First-principles data

## TaW₃ [Cmmm]
EAM (force field) results
volume: 16.3 Å³/atom

## TaCuAl [Amm2], at 4 GPa
DFT (PBEsol) results
volume: 13.9 Å³/atom